First-principles data

Calculations on fluoranil (C₆O₂F₄) (space group P2₁/c, No. 14) with r2SCAN+rVV10 yield a shear modulus of 6 GPa and a Young's modulus of 15 GPa.
With r2SCAN+rVV10, we obtain for Ba₂BiInSe₅ (space group Cmc2₁, No. 36) an elongation of the equilibrium shape of 1.02.
Calculations on a (011̄8)-oriented Li₂CuIn₂ surface (space group R3̄m, No. 166) with r²SCAN yield a work function of 3.6 eV.
Calculations on Mn₃Co₃Ga₂ (space group R3m, No. 160) with r²SCAN yield a largest atomic moment of 3.41 μB, a magnetisation of 0.74 T, a size of the spin polarisation at Fermi level of 56 % and a lead of parallel spins over the best other order of -108 meV per magnetic atom.
With TASK, we obtain for In₂SiSe (space group I4̄2d, No. 122) a calculated excess of the least direct gap over the band gap in TASK of 0.00 eV.
Calculations on PdGa₁₅Ge₄Sb₈Te₄ (space group Cm, No. 8) with r2SCAN+rVV10 yield a formation energy of -0.2 eV per atom.
With r²SCAN, we obtain for Ti₃Ni₄ (space group R3̄, No. 148) a magnetic moment of 0.0 μB per atom.
Calculations on HfV₃O₉ (space group Cc, No. 9) with r2SCANh (remark: the magnetic order is undecided) yield a magnetic moment of 0.1 μB per atom.